compound	case	theory	remark	substitutional defect formation energy E_f (μ_C from gas-phase CH₄ minus 2 H₂, μ_Ni from the ferromagnetic elemental solid) [eV]	E_segr from a like site at 5.0 Å depth to this site (negative if exothermic) [eV]
single C-for-Ni substitution 3.3 Å under the mixed Ni–Si termination of NiSi(010)	unit cell with b < a < c, C leaves the site during geometry optimization	BEEF-vdW on rescaled rev-vdW-DF2 geometries	the same calculation in rev-vdW-DF2 missed its lab check on pure metals	4.32	-0.24